Computed values

| formula | space group | case | theory | remark | result |
|---|---|---|---|---|---|
| GeSi3O8 | P2/m | -1% biaxial strain in the (001) plane | PBE | - | distance from Si to its farthest first-shell neighbor 1.834 Å; out-of-plane strain ε_⊥ for the (001) orientation 0.962 % |
| CoZr3Ni2Si3 | P3m1 | -3% biaxial strain in the (0001) plane | PBE | doubtful | distance from Si to its farthest first-shell neighbor 2.905 Å |
| orthorhombic ZnSiN2 | Pna2_1 | under biaxial strain of +0.8% in the (010) plane | r2SCAN | - | distance from Si to its farthest first-shell neighbor 1.755 Å; out-of-plane strain ε_⊥ for the (010) orientation -0.555 % |
| SiGeO4 | P1 | - | r2SCAN | - | distance from Si to its farthest first-shell neighbor 1.637 Å |
| Ni3PdSi4 | Pm | +1.2% uniaxial strain along [010] | PBEsol | - | distance from Si to its farthest first-shell neighbor 2.767 Å; mean transverse normal strain -0.483 % |
| HfTa2ZrSi4 (hafnium tantalum zirconium silicide) | Pmm2 | - | r2SCAN | - | distance from Si to its farthest first-shell neighbor 3.047 Å |
| GeSi3C3Sn | Pmm2 | [100] axis strained uniaxially by -1.5% | PBE | - | distance from Si to its farthest first-shell neighbor 1.927 Å; mean transverse normal strain 0.390 % |
| SnGe2SiO8 | Immm | [001] axis strained uniaxially by +4.5% | PBEsol | - | distance from Si to its farthest first-shell neighbor 2.091 Å; mean transverse normal strain -0.317 % |
| Si2N2O | Cmc21 | - | PBE | - | distance from Si to its farthest first-shell neighbor 1.742 Å |
| NiCoGeSi | P2_1/m | [001] axis strained uniaxially by +0.75% | PBE | - | distance from Si to its farthest first-shell neighbor 2.394 Å |